Q: What does r2SCAN+rVV10 give for an inhibitor layer of (dimethylamino)dimethyl(3,3,3-trifluoropropyl)silane (bound by SiMe2(C2H4CF3)(NMe2) + H* → SiC5H10F3* + C2H7N) on OH-terminated amorphous Al$_2$O$_3$ (7.2 OH nm⁻²) (1.11 nm² supercell) (remark: this method missed its lab check on layers' densities and losses; one patch of a glass that a learned potential made; the slab has a lower form)?
A: The saturation density of molecules, until sites are exhausted or further molecules bind over 0.5 eV more weakly than the first is 1.8 molecules per nm².

Q: What does RPBE//r2SCAN+rVV10 give for an inhibitor layer of hexanethiol (bound by HexSH → C6H13S* + ½ H2) on bare tungsten(110) (1.48 nm² supercell) (remark: r2SCAN+rVV10 missed its lab check on layers' densities and losses)?
A: The saturation density of molecules, until sites are exhausted or further molecules bind over 2.0 eV more weakly than the first is 6.1 molecules per nm².

Q: What does RPBE//r2SCAN+rVV10 give for an inhibitor layer of pivalic acid (bound by tBuCOOH → C5H9O2* + ½ H2) on clean TiN(100) (1.78 nm² supercell) (remark: r2SCAN+rVV10 missed its lab check on layers' densities and losses; its electronic state is in doubt)?
A: The saturation density of molecules, until sites are exhausted or further molecules bind over 2.0 eV more weakly than the first is 2.8 molecules per nm².

Task: estimate the RPBE//r2SCAN+rVV10 result for an inhibitor layer of acetylacetone (enol) (bound by Hacac → C5H7O2* + ½ H2) on bare copper(111) (1.48 nm² supercell) (remark: r2SCAN+rVV10 missed its lab check on layers' densities and losses).
Answer: saturation density of molecules, until sites are exhausted or further molecules bind over 0.5 eV more weakly than the first 2.7 molecules per nm²

Task: estimate the ωB97M-V//r2SCAN+rVV10 result for an inhibitor layer of aniline (bound by aniline + OH* → C6H6N* + H2O) on amorphous HfO2 with 6.7 OH per nm² (1.19 nm² cell) (remark: r2SCAN+rVV10 missed its lab check on layers' densities and losses; one patch of a glass that a learned potential made; the full layer is unfavourable at 200 °C and 100 Pa).
Answer: saturation density of molecules, until sites are exhausted or further molecules bind over 0.6 eV more weakly than the first 4.2 molecules per nm²

Q: What does ωB97M-V//r2SCAN+rVV10 give for an inhibitor layer of octylphosphonic acid (bound by OctPO3H2 + OH* → PC8H18O3* + H2O) on methyl-functionalized amorphous SiO$_2$ (model of SiOCH) with 2.8 Si-CH$_3$/nm² and 1.4 OH/nm² (1.45 nm² supercell) (remark: r2SCAN+rVV10 missed its lab check on layers' densities and losses; another form might fill its gaps; one patch of a glass that a learned potential made; the slab may have a lower form)?
A: The saturation density of molecules, until sites are exhausted or further molecules bind over 0.7 eV more weakly than the first is 0.7 molecules per nm².

Task: estimate the rev-vdW-DF2//r2SCAN+rVV10 result for an inhibitor layer of 3-hexyne (bound by hexyne + H* → C6H11*) on Cu$_2$O(100) with 5.6 bridging OH/nm² (model of native copper oxide) (1.43 nm² supercell) (remark: r2SCAN+rVV10 missed its lab check on layers' densities and losses; this layer may not form).
Answer: saturation density of molecules, until sites are exhausted or further molecules bind over 0.5 eV more weakly than the first 2.8 molecules per nm²

Q: What does RPBE//r2SCAN+rVV10 give for an inhibitor layer of pyridine (bound by pyridine → C5H4N* + ½ H2) on bare molybdenum(110) (1.54 nm² supercell) (remark: r2SCAN+rVV10 missed its lab check on layers' densities and losses)?
A: The saturation density of molecules, until sites are exhausted or further molecules bind over 2.0 eV more weakly than the first is 3.9 molecules per nm².

Task: estimate the HSE06-D3(BJ)//r2SCAN+rVV10 result for an inhibitor layer of butylamine (bound by BuNH2 → C4H11N*) on non-crystalline Si$_3$N$_4$ with 4.3 surface NH$_2$ and 4.3 surface NH per square nanometer (1.16 nm² supercell) (remark: r2SCAN+rVV10 missed its lab check on layers' densities and losses; another form might fill its gaps; one patch of a glass that a learned potential made; sensitive to the site; the slab has a lower form).
Answer: saturation density of molecules, until sites are exhausted or further molecules bind over 0.5 eV more weakly than the first 1.7 molecules per nm²

Q: What does optB88-vdW//r2SCAN+rVV10 give for an inhibitor layer of (dimethylamino)trimethylsilane (bound by SiMe3(NMe2) + H* → SiC3H9* + C2H7N) on hydroxylated (-111) surface of monoclinic ZrO$_2$, with 4.5 bridging OH groups per nm² (1.33 nm² supercell) (remark: r2SCAN+rVV10 missed its lab check on layers' densities and losses)?
A: The saturation density of molecules, until sites are exhausted or further molecules bind over 0.5 eV more weakly than the first is 3.0 molecules per nm².

Task: estimate the rev-vdW-DF2//r2SCAN+rVV10 result for an inhibitor layer of aniline (bound by aniline → C6H6N* + H*) on clean C54-TiSi$_2$(001) surface (1.57 nm² supercell) (remark: r2SCAN+rVV10 missed its lab check on layers' densities and losses; the full layer is bonded otherwise than a lone molecule; the slab has a lower form).
Answer: saturation density of molecules, until sites are exhausted or further molecules bind over 1.0 eV more weakly than the first 4.5 molecules per nm²

Q: What does HSE06-D3(BJ)//r2SCAN+rVV10 give for an inhibitor layer of pyridine (bound by pyridine + H* → C5H6N*) on OH-terminated amorphous TiO$_2$ (4.1 OH nm⁻²) (1.46 nm² supercell) (remark: r2SCAN+rVV10 missed its lab check on layers' densities and losses; one more molecule would fit; one patch of a glass that a learned potential made)?
A: The saturation density of molecules, until sites are exhausted or further molecules bind over 0.5 eV more weakly than the first is 1.4 molecules per nm².

Task: estimate the ωB97M-V//r2SCAN+rVV10 result for an inhibitor layer of (dimethylamino)trimethylsilane (bound by SiMe3(NMe2) + H* → SiC3H9* + C2H7N) on OH-terminated amorphous InGaZnO$_4$ (6.9 OH nm⁻²) (1.16 nm² supercell) (remark: r2SCAN+rVV10 missed its lab check on layers' densities and losses; one patch of a glass that a learned potential made; the slab has a lower form).
Answer: saturation density of molecules, until sites are exhausted or further molecules bind over 0.5 eV more weakly than the first 3.4 molecules per nm²

Task: estimate the optB88-vdW//r2SCAN+rVV10 result for an inhibitor layer of CF3C2H4SH (bound by CF3C2H4SH → C3H4SF3* + ½ H2) on bare ruthenium(0001) (1.57 nm² supercell) (remark: r2SCAN+rVV10 missed its lab check on layers' densities and losses).
Answer: saturation density of molecules, until sites are exhausted or further molecules bind over 2.0 eV more weakly than the first 5.7 molecules per nm²

Task: estimate the rev-vdW-DF2//r2SCAN+rVV10 result for an inhibitor layer of butanethiol (bound by BuSH + OH* → C4H9S* + H2O) on hydroxyl-covered hexagonal La$_2$O$_3$(0001) (OH coverage 10.0 nm⁻²) (1.20 nm² supercell) (remark: r2SCAN+rVV10 missed its lab check on layers' densities and losses; the slab has a lower form).
Answer: saturation density of molecules, until sites are exhausted or further molecules bind over 1.0 eV more weakly than the first 5.8 molecules per nm²

Task: estimate the optB88-vdW//r2SCAN+rVV10 result for an inhibitor layer of butanal (bound by butanal → C4H7O* + ½ H2) on bare cobalt(0001) (1.47 nm² supercell) (remark: r2SCAN+rVV10 missed its lab check on layers' densities and losses).
Answer: saturation density of molecules, until sites are exhausted or further molecules bind over 0.6 eV more weakly than the first 6.1 molecules per nm²